With HISS, we obtain for interstitial H in amorphous InGaZnO4 (cooled at 3 K/ps) (168-atom sample no. 1, Fermi level at the conduction band minimum, against ½H2) (remark: a learned potential made the glass; not checked against measurements) a formation energy of the charge -1 defect at its most stable site, with only hydrides counted in the -1 state of 0.38 eV.